compound; case; functional; remark; result
interstitial H near the interface of amorphous La2O3 on amorphous HfO2; 5.3 Å into the amorphous La2O3 from interface 2, bonded to 1 La + 1 O at charge +1, bonded to 3 La at charge -1, Fermi level at the VBM of amorphous La2O3, against H2 molecules; DFT (r2SCAN); "one site in one model; includes a wider rearrangement of the stack; the H stays a proton, with its electrons on the stack's own atoms; not checked against measurements"; formation energy of the 0 charge state 1.17 eV
CH₃CH₂O on the dmpd-covered Ru(0001) surface (1.3 dmpd nm⁻²); 1.59 nm² cell, dmpd: 2,4-dimethylpentadienyl; r2SCAN+rVV10//rev-vdW-DF2; the same calculation in rev-vdW-DF2 missed its lab check on clean surfaces; formation energy relative to CH₄(g), H₂O(g) and H₂(g) 0.91 eV
c-C(O)CCHCHCHCH/Ir(100); -; r2SCAN+rVV10//rev-vdW-DF2; the same calculation in rev-vdW-DF2 missed its lab check; formation energy relative to H₂O(g), CH₄(g) and H₂(g) 6.22 eV
interstitial H atom near the interface of Al₂O₃ with In₀.₅Ga₀.₅As(110); 6.0 Å into the amorphous Al2O3 from interface 2, the lower (110) face of In0.5Ga0.5As against Al2O3, bonded to 1 O at charge +1, bonded to 2 Al at charge -1, Fermi level at the VBM of In0.5Ga0.5As, against H2 molecules; DFT (r2SCAN); "one site in one model; includes a wider rearrangement of the stack; its depth differs with its charge; not checked against measurements"; formation energy of the -1 charge state 0.25 eV
an Al vacancy near the interface of pseudomorphic Al0.5Ga0.5N on GaN(0001); 1.0 Å into the Al0.5Ga0.5N from interface 2, the N face, (000-1), of GaN against Al0.5Ga0.5N, at a site bonded to 4 N, Fermi level at the VBM of GaN, against fcc Al; HISS; "one site in one model; a hybrid's energy for a metal is a doubtful reference; not checked against measurements"; "formation energy of the 0 charge state 10.07 eV; formation energy of the -1 charge state 11.61 eV; formation energy of the -2 charge state 13.76 eV; formation energy of the -3 charge state 16.31 eV"
Mo(CH3C(CH2)(CH3)N)((CH3)3CN) adsorbed on Mo/Si-terminated tetragonal MoSi2(110); -; rev-vdW-DF2; this method missed its lab check; energy of formation from Mo(s), CH₄(g), NH₃(g) and H₂(g) 4.58 eV
SiH₃SiHSiH₃ adsorbed on the Si/Ti-terminated Ti₅Si₃(0001) surface; -; r2SCAN+rVV10//rev-vdW-DF2; "the same calculation in rev-vdW-DF2 missed its lab check; run without spin, with rev-vdW-DF2's change with spin added; the program warned about an electronic state"; ΔE_form (ref. SiH₄(g) and H₂(g)) -2.90 eV
C₂H₅ adsorbed on the Mo(110) surface precovered with 4.5 × 10^14 N(CH₃)₂/cm²; simulation cell of 1.12 nm² in the surface plane; rev-vdW-DF2; "this method missed its lab check on clean surfaces; the layer rearranges into a higher form than its reference, and a lower one may exist"; "ΔE_form (ref. CH₄(g) and H₂(g)) 1.11 eV; adsorption energy relative to that on the clean surface (positive = destabilized) 0.70 eV"
Si(ads) on Rh(100); -; r2SCAN+rVV10//rev-vdW-DF2; the same calculation in rev-vdW-DF2 missed its lab check; ΔE_form (ref. SiH₄(g) and H₂(g)) -2.42 eV
adsorbed SiHI₂ on NiSi(111) (mixed Ni/Si termination, CO precoverage 8.6 nm⁻²); simulation cell of 1.16 nm² in the surface plane; r2SCAN+rVV10//rev-vdW-DF2; "the same calculation in rev-vdW-DF2 missed its lab check on clean surfaces; the layer rearranges into a higher form than its reference, and a lower one may exist"; formation energy relative to HI(g), SiH₄(g) and H₂(g) -0.97 eV
near-interfacial O_i defect in an a-Al₂O₃/a-In₃GaZn₂O₈ stack; 2.7 Å into the amorphous In3GaZn2O8 from interface 1, bonded to 1 In + 1 O + 1 Zn at charge +1, bonded to 2 Ga + 1 In at charge -2, Fermi level at the VBM of amorphous In3GaZn2O8, against O2 molecules; hybrid DFT (HSE06); "one site in one model; not checked against measurements"; formation energy of the -1 charge state 3.29 eV
In vacancy near the Al₂O₃/InP(001) interface with In termination; 0.2 Å into the InP from interface 1, the upper cation-terminated (001) face of InP against Al2O3, at a site bonded to 3 O + 2 P, Fermi level at the VBM of InP, against tetragonal In; HISS; "one site in one model; a charge may be bound only by the small cell; a hybrid's energy for a metal is a doubtful reference; not checked against measurements"; formation energy of the -2 charge state 6.11 eV
interstitial Si near the interface of Si4O5N2 on Si(001); 0.3 Å into the amorphous Si4O5N2 from interface 1, bonded to 1 N + 3 Si at charge +2, bonded to 1 O + 2 Si at charge -2, Fermi level at the VBM of Si, against Si; hybrid DFT (HSE06); "one site in one model; includes a wider rearrangement of the stack; the defect moves or rebonds away from this site; not converged with the cell's size; not checked against measurements"; "formation energy of the +2 charge state 1.51 eV; formation energy of the +1 charge state 1.79 eV"
Sc_Al near the a-Al₂O₃/a-InGa₃Zn₂O₈ interface; 0.1 Å into the amorphous InGa3Zn2O8 from interface 1, at a site bonded to 5 O, Fermi level at the VBM of amorphous InGa3Zn2O8, against hcp Sc and fcc Al; hybrid DFT (HSE06); "one site in one model; a hybrid's energy for a metal is a doubtful reference; not checked against measurements"; formation energy of the 0 charge state -0.53 eV
H interstitial near the Si(111) interface with Si₃N₄; interface 1, depth 5.4 Å (a-Si₃N₄), coordinated by 1 N at charge +1 and by 1 Si at charge -1, EF = Si VBM, H₂ reference molecules; hybrid DFT (HSE06); "one site in one model; not checked against measurements"; formation energy of the +1 charge state 0.07 eV
cyclo[CCHCHCHCH] adsorbed on Si-terminated NiSi2(111) precovered with 15.6 Si per nm²; simulation cell of 1.15 nm² in the surface plane; RPBE//rev-vdW-DF2; "the same calculation in rev-vdW-DF2 missed its lab check on clean surfaces; the surface itself rearranges; the layer rearranges into a lower form than its reference"; ΔE_form (ref. CH₄(g) and H₂(g)) 6.51 eV
interstitial copper near the Si(001)/SiO₂ interface (model 2); 2.7 Å into the Si from interface 1, bonded to 1 O + 6 Si at charge +1, bonded to 1 O + 1 Si at charge -1, Fermi level at the VBM of Si, against fcc Cu; DFT (r2SCAN); "one site in one model; includes a wider rearrangement of the stack; its depth differs with its charge; not checked against measurements"; formation energy of the -1 charge state 2.45 eV
cyclic surface species cyclo[CH₂CH₂CH₂CHCHCH] on the mixed aluminum/ruthenium-terminated RuAl(110) face; -; r2SCAN+rVV10//rev-vdW-DF2; "the same calculation in rev-vdW-DF2 missed its lab check; the slab's lower magnetic state isn't used"; ΔE_form (ref. CH₄(g) and H₂(g)) 4.67 eV
CH₃CHC on aluminum-terminated D0₂₃-structured ZrAl₃(110); -; rev-vdW-DF2; this method missed its lab check; ΔE_form (ref. CH₄(g) and H₂(g)) 2.79 eV
V_O near the a-ZrO₂/a-Al₂O₃ interface; 2.0 Å into the amorphous ZrO₂ from interface 1, site bonded to 3 Zr, EF at the VBM of amorphous ZrO₂, vs. O₂ molecules; DFT (r2SCAN); "one site in one model; not checked against measurements"; formation energy of the 0 charge state 6.44 eV
NH on Al-terminated Ni₂Al₃(101̄1); -; r2SCAN+rVV10//rev-vdW-DF2; the same calculation in rev-vdW-DF2 missed its lab check; ΔE_form (ref. NH₃(g) and H₂(g)) -1.33 eV
interstitial O near the interface of SiO2 on the polar faces of Al0.25Ga0.75N; 0.5 Å into the amorphous SiO2 from interface 2, the N face, (000-1), of Al0.25Ga0.75N against SiO2, bonded to 2 Si at charge 0, bonded to 1 Ga + 1 Si at charge -2, Fermi level at the VBM of Al0.25Ga0.75N, against O2 molecules; DFT (r2SCAN); "one site in one model; the defect moves or rebonds away from this site; not checked against measurements"; formation energy of the 0 charge state -0.63 eV
SiH3SiH2SiH2 adsorbed on Si-terminated CoSi2(111) precovered with 9.0 Cl per nm²; 1.12 nm² cell; RPBE//rev-vdW-DF2; "the same calculation in rev-vdW-DF2 missed its lab check on clean surfaces; the surface itself rearranges; the layer rearranges into a higher form than its reference, and a lower one may exist; may include a further rebuilding of the surface"; ΔE_form (ref. SiH₄(g) and H₂(g)) 2.17 eV
H interstitial near the Si(001) interface with HfO₂; 0.7 Å into the amorphous HfO2 from interface 1, the upper (001) face of Si against HfO2, bonded to 1 O at charge +1, bonded to 1 Hf + 1 Si at charge -1, Fermi level at the VBM of Si, against H2 molecules; HISS; "one site in one model; its depth differs with its charge; not checked against measurements"; formation energy of the +1 charge state -1.21 eV